With LAK on r2SCAN geometries, we obtain for the nearest metal to an H on metal at an O vacancy holding two H (charge +2) in a-In-Zn-O (cation ratio In:Zn = 1:3) (remark: such values missed their lab check; a learned potential made the glass) a size of the quadrupole coupling C_Q of ⁶⁷Zn (mean over 5 sites where that is Zn) of 16.1 MHz, a size of the quadrupole coupling C_Q of ⁶⁷Zn (lowest of 5 sites where that is Zn) of 11.2 MHz, a size of the quadrupole coupling C_Q of ⁶⁷Zn (highest of 5 sites where that is Zn) of 24.7 MHz and a scatter (1σ) of the size of the quadrupole coupling C_Q of ⁶⁷Zn (over 5 sites where that is Zn) of 5.4 MHz.